DFT results

Task: estimate the r2SCAN+rVV10 result for the removal of one surface atom as SiI2(g) on originally adsorbate-free Si(111) in the (2×2) adatom/rest-atom reconstruction, with 3.9 I nm⁻² added by adsorption (1.53 nm² surface cell) (remark: not checked against measurements; a rebuilt layer, which a real surface needn't reach; an upper bound).
Answer: removal energy at the easiest site found, with any ligands taken from the surface 4.67 eV

Task: estimate the r2SCAN+rVV10 result for the removal of one surface atom as GeH(g) on O/H-Ge(111) (one H atop every surface Ge, 14.4 O per nm²) (1.25 nm² surface cell) (remark: not checked against measurements; a rebuilt layer, which a real surface needn't reach; an upper bound).
Answer: removal energy at the easiest site found, with any ligands taken from the surface 4.63 eV